DFT results

Task: estimate the r2SCAN+rVV10 result for the band of the antisymmetric deformation of CH3 bonded to Hf (mixed with the bend of CH bonded to two C and Hf; 2 modes per cell) at the reacting site after the step O-H* + Hf(MeCp)2Me(OMe) → O-Hf(MeCp)Me(OMe)* + MeCpH on (101)-oriented alpha-cristobalite SiO2 with 4.9 Q3 Si-OH surface sites per nm² (cell covering 1.6 square nanometres) (remark: not checked against measurements; the product may have lower forms).
Answer: infrared intensity I_⊥ (per cell, field perpendicular to the surface plane) 1.6 km/mol